{"compound": "Mg3Zn2Te5", "space_group": "I-4m2", "system": "uniaxial [001] strain of +0.75%", "method": "PET-OMAD-S (machine-learned potential)", "energy relative to the unstrained cell [meV/atom]": 0.148, "uniaxial stress, positive in tension [GPa]": 0.209}
{"compound": "Fr5CuO2Te", "space_group": "P4/mmm", "system": "-2% biaxial strain in the (110) plane", "method": "r2SCAN+D3(BJ)-ATM", "energy relative to the unstrained cell [meV/atom]": 3.303, "mean in-plane stress, positive in tension [GPa]": -0.689}
{"compound": "MoO3", "space_group": "P63", "system": "-1.2% biaxial strain in the (10-10) plane", "method": "PET-OMat-S (machine-learned potential)", "energy relative to the unstrained cell [meV/atom]": 1.803, "mean in-plane stress, positive in tension [GPa]": -2.018}
{"compound": "SnGeSeTe", "space_group": "R3m", "system": "-1.5% biaxial strain parallel to (0001)", "method": "r²SCAN", "energy relative to the unstrained cell [meV/atom]": 3.062, "mean in-plane stress, positive in tension [GPa]": -1.145}